Formula & Space group & Theory & Remark & Result \\
\hline
Sr2LaSbO6 & Fm-3m & HSE06 hybrid DFT & - & theoretical band gap 5.09 eV \\
SrLa2F8 & Cm & r2SCAN meta-GGA & elastically unstable & elastic constant (C11) 142 GPa; elastic constant (C12) 35.5 GPa; elastic constant (C13) 19.1 GPa; elastic constant (C22) 140 GPa; elastic constant (C23) 37.2 GPa; elastic constant (C33) 96.0 GPa \\
F6Ge2Sn & #15 & r2SCAN + spin-orbit coupling & - & valence spin splitting 0.00 meV; valence spin splitting coefficient α 0.00 eV Å; conduction spin splitting 0.00 meV; conduction spin splitting coefficient α 0.00 eV Å \\
NaTl4Cl5 & C2/m & r2SCAN+rVV10 & - & electrons per atom (filled shells, Tl 6s) 1.9; band centre from the valence band top (filled shells, Tl 6s) -3.35 eV; electrons per atom (filled shells, Tl 6p) 0.8; electrons per atom (filled shells, Cl 3p) 5.5; band centre from the valence band top (filled shells, Cl 3p) -1.98 eV \\